First-principles data

- InGaZnO4, recoiling O atom, layered, Ga/Zn-ordered structure, axes b < a < c, bonded to 3 In and 1 Zn, 182-atom cell at 0 K, kicked along [0.54 -0.85 1], 38° from pointing at a bonded neighbour, on a line that passes 0.7 Å from the O atom 4.7 Å ahead: r2SCAN molecular dynamics (remark: this method missed its lab check in oxides; may be off, as a trajectory didn't conserve energy well) displacement threshold energy E_d for creating a stable defect of any kind 18.0 eV, minimum recoil energy to create a vacancy–interstitial pair of either the recoiling atom or another atom 18.0 eV